Computed values

* beta-Si3N4 (P63/m), vacancy of N next to a vacancy of Si, charge +1, spin 1, on the N site with 3 Si at a mean 1.73 Å, about C1 symmetry, nucleus: N with 3 Si at 1.73 to 1.75 Å, 2.61 Å from the atom with the most spin: DD-PBE0 on HSE06 geometries ¹⁴N Fermi contact hyperfine constant 5.30 MHz, ¹⁴N dipolar HFCC A_dip (A∥ = A_iso + 2A_dip) 2.53 MHz, ¹⁴N nuclear quadrupole coupling constant -1.95 MHz, local spin population from Voronoi analysis 0.088 electrons